compound	system	method	remark	binding energy (positive if bound) relative to interstitial H 4.9 Å into the amorphous InGa3Zn2O8, Fermi level at the CBM of amorphous InGa3Zn2O8 [eV]
N_O-H complex near the a-HfO2/a-InGa3Zn2O8 interface	distance from interface 1 into the amorphous InGa3Zn2O8: 2.3 Å	HSE	one site in one model; includes a wider rearrangement of the stack; not checked against measurements	1.44